DFT results

The (Li_Ga–Li_i) defect complex in wurtzite GaN (charge 0, spin 1/2, about Cs symmetry, nucleus: Ga with 4 N at 1.94 to 1.95 Å, 4.36 Å from the atom with the most spin, mean of 2 alike) was studied in HSE06 (remark: the isotropic part lacks core polarization), where its smallest-magnitude principal value of the ⁶⁹Ga hyperfine tensor equals -8.31 MHz, its intermediate-magnitude principal value of the ⁶⁹Ga hyperfine tensor equals -11.2 MHz and its gallium-69 hyperfine parameter along the principal axis of strongest coupling equals -11.5 MHz.